Calculated properties

Li2GeO3 (space group #36), point defect Al_Ge / HSE06 / transition level ε(+1/0) measured from the VBM: 0.97 eV / transition level ε(+1/0) measured down from the CBM: 4.70 eV / transition level ε(0/-1) measured from the VBM: 1.64 eV / transition level ε(0/-1) measured down from the CBM: 4.03 eV